With r2SCAN, we obtain for the magnesium cadmium oxide Mg3CdO4 (I4/mmm, no. 139) an enthalpy of formation of -2.44 eV atom⁻¹.
With r2SCAN, we obtain for WCoIr2 intermetallic (Cmcm, no. 63) an enthalpy of formation of -0.25 eV atom⁻¹.
Calculations on Cd3Zn intermetallic (P6_3/mmc, no. 194) with r2SCAN+rVV10 yield an enthalpy of formation of 0.06 eV atom⁻¹.
With r2SCAN+rVV10, we obtain for HfTe (I41md) an enthalpy of formation of -0.78 eV atom⁻¹.
Calculations on the hafnium zirconium nitride HfZrN2 (P4/mmm, no. 123) with r2SCAN yield an enthalpy of formation of -1.91 eV atom⁻¹.
Calculations on GeSi9 (I-4, no. 82) with HSE06+D3 yield an enthalpy of formation of 0.00 eV atom⁻¹.
With r2SCAN, we obtain for SrLaNiSn intermetallic (Pnma, no. 62) an enthalpy of formation of -0.46 eV atom⁻¹.
With r2SCAN, we obtain for the manganese nickel antimonide Mn4NiSb2 (I4/mcm, no. 140) an enthalpy of formation of -0.20 eV atom⁻¹.
Calculations on InGaTiO5 (P21/c) with r2SCAN+rVV10 yield an enthalpy of formation of -2.49 eV atom⁻¹.
With r2SCAN+rVV10, we obtain for the scandium zirconium nitride Sc3Zr5N8 (R-3m, no. 166) an enthalpy of formation of -2.14 eV atom⁻¹.
With r2SCAN, we obtain for the lanthanum hafnium oxide La2Hf3O9 (P-3c1, no. 165) an enthalpy of formation of -3.75 eV atom⁻¹.
Calculations on IrPt2Al2 (I4/mmm) with r2SCAN yield an enthalpy of formation of -0.93 eV atom⁻¹.